| Formula | Case | Method | Remark | Shortest W–W bond length [Å] | Longest W–W bond [Å] | Shortest W(surface)–C(adsorbate) bond length [Å] | d_max(W–C) to the adsorbate [Å] | d(W–Mg_ads) [Å] |
|---|---|---|---|---|---|---|---|---|
| uncovered (110) face of tungsten | surface W atom (bonded to 10 W, and to 2 C and Mg of the adsorbate; 0.2 Å above the adsorbate-free surface's top heavy atom; one of 2 alike) beside intact adsorbed MgCp2, areal coverage of 0.88 per square nanometer | r²SCAN+rVV10 | partly dissociated, with a bond stretched by over 18% | 2.72 | 3.23 | 2.33 | 2.47 | 3.00 |